Simulation summary

According to harmonic transition-state theory on rev-vdW-DF2, *HCN → *CN + *H on the Al/Sc-terminated Al3Sc(111) facet (remark: this method missed its lab check on barriers; the surface itself rearranges) has a log10 of the reverse rate constant in s⁻¹ at 300 °C, per site at unit coverages of 3.4.
At the PBEsol ΔSCF on r2SCAN+rVV10 geometries level, an F atom (bonded to Si of the surface; one of 2 alike) of reacted NF3 (split into FN (on Si) and 2 × F (on Si)) on H/Si(100)-(2×1) (1 ML, one H per dimer atom) (surface concentration Γ = 0.85 nm⁻²) (remark: other products may be lower) shows a F 1s core-electron binding energy (CEBE) from the adsorbate-free substrate's vacuum level on a scale anchored to one measured line of 690.87 eV.
According to r2SCAN + one-dimensional multiphonon theory with HSE06 coupling, Si-site Os in β-N4Si3 (space group P63/m, no. 176) (total magnetic moment 1 μB for q = -3 and 2 μB for q = -4) (remark: one charge is never the lowest (negative U); the spin is unsure; an unsure charge correction; the repulsion is overstated; such values missed their lab check badly, and real capture can be far faster) has a direct multiphonon-emission cross section for conduction-band electron capture at room temperature, q = -3 of 9.7e-23 cm².
According to r²SCAN, an O atom (bonded to 1 Ga and 2 Zn at 1.82 to 1.98 Å) in amorphous InGaZnO4 of low density (5.53 g/cm³) (defect-free, quenched sample 7) (remark: such values missed their lab check; a learned potential made the glass) has an oxygen-17 quadrupolar coupling C_Q of 5.61 MHz and an EFG tensor asymmetry of 0.18.
According to HSE06-D3(BJ)//r2SCAN+rVV10, the reaction [C6H4N3]* + HfCp(NMe2)3 → NMe2* + [C6H4N3]Hf(C5H5)(NMe2)2 (HfCp(NMe2)3 = (cyclopentadienyl)tris(dimethylamido)hafnium) at a full inhibitor layer of benzotriazole (bound by benzotriazole + OH* → C6H4N3* + H2O; 2.1 per nm²), less one molecule per cell, on amorphous SiO2 surface with an OH density of 4.1 nm⁻² (A = 1.45 nm² per cell) (remark: not checked against measurements; one patch of a glass that a learned potential made; the reference layer relaxed to a lower form; the slab has a lower form) has an energy change of reaction from isolated reactants to adsorbed products of -1.49 eV and an energy of the separated products relative to the separated reactants of -0.39 eV.
At the r2SCAN+rVV10//rev-vdW-DF2 level, H2(ads) + I(ads) → HI(ads) + H(ads) on Si-terminated TaSi2(10-12) (remark: the same calculation in rev-vdW-DF2 missed its lab check; the surface itself rearranges) shows a transition-state energy relative to the separately adsorbed reactants of 1.34 eV.
According to r²SCAN, a free-standing 1.24 nm thick (111) film of TiSi2 (space group Fddd) (with a the shortest axis and c the longest, 20 atomic layers, both faces Si-terminated and cut 0.28 Å above the next Si layer, 300 K, current along [10-1]) (remark: not checked against measurements; partly reconstructed from the ideal cut) has a ballistic Landauer conductance per unit width at μ − EF = -0.2 eV of 6.97 G₀/nm, a ballistic Landauer conductance per unit width at μ − EF = -0.1 eV of 6.52 G₀/nm, a ballistic Landauer conductance per unit width at μ − EF = +0.1 eV of 6.04 G₀/nm and a ballistic Landauer conductance per unit width at μ − EF = +0.2 eV of 5.44 G₀/nm.
According to r2SCAN+rVV10, a free-standing rutile (P42/mnm) TiO2(101) slab with 7 cation layers (unpassivated) (remark: not checked against measurements) has a ⟨d_bond⟩ in cation layer 1 from the surface (both faces averaged) of 1.878 Å, a ⟨d_bond⟩ in cation layer 2 from the surface (both faces averaged) of 1.945 Å, a ⟨d_bond⟩ in cation layer 3 from the surface (both faces averaged) of 1.953 Å and a ⟨d_bond⟩ in cation layer 4 from the surface (both faces averaged) of 1.951 Å.
At the r²SCAN level, the Σ37 (750)[001] symmetric tilt grain boundary in bcc Nb shows a radius of the largest empty sphere, measured to the nearest atom center of 2.08 Å.
According to transition-state theory on RPBE//r2SCAN+rVV10, the reaction Cl* + H* → HCl(g) (recombinative desorption) at neighbouring atoms of two dimers in one row (Si-Cl and Si-H) on otherwise clean silicon (001) surface with 2×1 periodicity and a single carbon atom immediately below the reaction site (A = 2.36 nm² per surface cell) (remark: r2SCAN+rVV10 missed its lab check on barriers; a bare dimer is flat rather than buckled in some state; a state with two lone dangling bonds may have a lower, spin-polarized form; the products lie above the transition state) has a log₁₀ of the first-order rate constant for barrier crossing at 400 °C, in s⁻¹ of -4.6, a log₁₀ of the first-order rate constant for barrier crossing at 600 °C, in s⁻¹ of -0.4, a log₁₀ of the first-order rate constant for barrier crossing at 800 °C, in s⁻¹ of 2.1 and a log₁₀ of the first-order rate constant for barrier crossing at 1000 °C, in s⁻¹ of 3.9.
According to rev-vdW-DF2, the reaction Ru(C6H6)* → Ru* + C6H6* on Ru(10-11) (remark: this method puts whole depositions too far uphill) has an energy of reaction with all species adsorbed separately of -0.40 eV.
At the HSE06-D3(BJ)//r2SCAN+rVV10 level, the reaction Ga(NMe3)* + 3 F* → Ga vacancy + GaF3(NMe3)(g) at a top Ga atom (originally bonded to 3 F and 2 O) on fluorinated (010)-oriented beta-phase Ga2O3, fluorine areal density 11.6×10¹⁴ cm⁻² (surface area of 1.37 nm² per cell) (remark: not checked against measurements; the surface is metastable, as it has a lower form) shows an etch product desorption energy of 4.25 eV.
At the DD-RSH-CAM level, a C interstitial in monoclinic Al3N4Y (space group Cm, no. 8) (atomically ordered alloy) (remark: a lower state may be missing; this method missed its lab check) shows a transition level (4+/2+) above Ev of 1.37 eV, a transition level (4+/2+) below Ec of 2.90 eV, a double donor level (2+/1+) above Ev of 2.13 eV, a double donor level (2+/1+) below Ec of 2.13 eV, a double acceptor level (1−/2−) above Ev of 3.56 eV and a double acceptor level (1−/2−) below Ec of 0.71 eV.
At the binary-encounter-Bethe (BEB) theory on Hartree-Fock orbitals with an ωB97M-V threshold level, gaseous CHFI2 (name: fluorodiiodomethane) (remark: not checked against measurements) shows a 70 eV total electron ionisation (EI) cross-section of 12.6 Å², a 100 eV total electron ionisation (EI) cross-section of 11.9 Å², a 200 eV total electron ionisation (EI) cross-section of 9.08 Å², a 500 eV total electron ionisation (EI) cross-section of 5.20 Å² and a 1000 eV total electron ionisation (EI) cross-section of 3.12 Å².
According to PBEsol, Cd-doped zinc-blende ZnO (16.7% of cations replaced) (cell and ions relaxed to zero stress, single Zn40Cd8O48 SQS cell) (remark: not checked against measurements) has a lattice parameter a of 4.627 Å.
According to PBE0-D3(BJ)//ωB97X-D3(BJ), dissociative attachment of an electron to an isolated SnH2(thf) molecule to give SnH(thf) and an atomic hydrogen anion (thf: tetrahydrofuran) (remark: not checked against measurements) has a thermodynamic threshold (T = 0 K) of 2.06 eV.
According to HSE06 on r2SCAN+rVV10 geometries, an unsupported (100) nanosheet comprising 8 cationic layers of c-HfO2 (Fm-3m) (unpassivated, symmetry enforced) (remark: not checked against measurements; keeps its phase only while its symmetry is held; the k-mesh can miss a band edge) has an energy from the valence band maximum to the vacuum level (average of both surfaces) of 7.60 eV, a mean of the top- and bottom-surface EAs of 4.01 eV and a calculated VBM–CBM gap (counting any surface states) of 3.6 eV.
According to r²SCAN, a Ga atom (bonded to 4 O; 3.03 Å from the defect) at an O vacancy (charge +2; the missing O was bonded to 2 Ga and 2 Zn; nearest metals Zn at 2.4 Å, Ga at 2.4 Å, Zn at 2.5 Å, Ga at 3.0 Å and Zn at 3.1 Å) in amorphous In-Ga-Zn-O (In:Ga:Zn = 1:3:6) (remark: such values missed their lab check; a learned potential made the glass) has a ⁷¹Ga NMR quadrupolar coupling parameter C_Q of 20.1 MHz and an EFG tensor asymmetry of 0.67.
According to ωB97X-D3(BJ), gaseous InEtCl⁺ (singlet, cation of: chloro(ethyl)indium) has an In Hirshfeld charge of 0.93 e, a Hirshfeld charge of the ethyl ligand of 0.16 e and a Cl Hirshfeld charge of -0.09 e.
According to PW6B95-D3(BJ)//ωB97X-D3(BJ), the gas-phase ligand exchange Ni(CH2CHCH2)Cp + Al(CH3)3 → Ni(CH2CHCH2)(CH3) + Al(CH3)2Cp (remark: not checked against measurements) has a molar reaction enthalpy ΔrH at T = 298 K of 130.6 kJ mol⁻¹.
According to r²SCAN, an O atom (bonded to 4 In at 2.16 to 2.40 Å) in amorphous In-Ga-Zn oxide (In:Ga:Zn = 2:1:1) (defect-free, quenched sample 4) (remark: such values missed their lab check; a learned potential made the glass) has an oxygen-17 quadrupolar coupling C_Q of -2.42 MHz and an EFG tensor asymmetry of 0.41.
According to ωB97M-V//ωB97X-D3(BJ), the gas-phase reaction CuCl + N2H4 → Cu(NH2NH) + HCl (remark: this method missed its lab check on transition metals' reaction enthalpies) has a molar reaction enthalpy ΔrH at T = 298 K of 148.1 kJ mol⁻¹, a reaction free energy ΔG at 100 °C and 1 bar of 146.8 kJ mol⁻¹, a reaction free energy ΔG at 200 °C and 1 bar of 146.1 kJ mol⁻¹, a reaction free energy ΔG at 300 °C and 1 bar of 145.3 kJ mol⁻¹ and a reaction free energy ΔG at 400 °C and 1 bar of 144.3 kJ mol⁻¹.
According to LDA, P21/c-phase HfO2 with 6.25% of cation sites Al, 6.25% of cation sites Y and 3.12% of O sites vacant to compensate charge (cell and ions relaxed to zero stress, single Hf28Al2Y2O62 SQS cell) has a tr(ε^S)/3 (static, relative) of 17.0, a lowest principal static κ at fixed strain of 14.7, an intermediate principal component of the static permittivity tensor (clamped) of 17.8 and a maximum principal value of the clamped static dielectric tensor (constant strain) of 18.5.
At the PBEsol on r2SCAN geometries level, an O vacancy (3.8 Å into the amorphous SiO2 from the electrode's outer plane; nearest its centre are Si at 1.3 Å, Si at 1.3 Å and O at 2.3 Å) in a stack of amorphous SiO2 between Ru(0001) electrodes with 1.1 more O per nm² (remark: atoms' shifts narrowly missed their lab check; one small model of the interface) shows a defect-induced initial-state O 1s binding-energy shift for one atom 2.5 Å from the defect center (highest value among 3 site types at that distance) of 0.09 eV, a defect-induced initial-state O 1s core-level shift for one atom 3.5 Å from the defect center of 0.02 eV, a defect-induced initial-state O 1s core-level shift for one atom 3.6 Å from the defect center of -0.05 eV, a defect-induced initial-state Si 2p core-level shift for one atom 3.8 Å from the defect center of 0.10 eV, a defect-induced initial-state Ru 3d core-level shift for one atom 3.8 Å from the defect center of -0.02 eV and a defect-induced Si 2p core-level binding energy shift (initial-state approximation, single atom at 3.9 Å from the defect centre, lower-valued of 2 groups there) of -0.01 eV.